First-principles data

Compound  Symmetry  System  Functional  Result
cesium niobium telluride CsNb3Te6  P-1  wavelength: 555, thickness: 200  r2SCAN  reflectance (555 nm) 34 %; plasmonic figure of merit −ε′/ε″ at 555 nm 0.00; lightness in CIE L*a*b* colour space 65; a* (CIE 1976 L*a*b*) 3; CIE b* 5; CIELAB chroma 6
Ca-In compound CaIn  Pm-3m  -  r2SCAN  reflectance (555 nm) 59 %; visible light transmittance of a film 10 nm thick 39 %; reflectivity difference ΔR between polarisations at λ = 555 nm 0 points; intermediate principal plasma energy normalized to the largest 1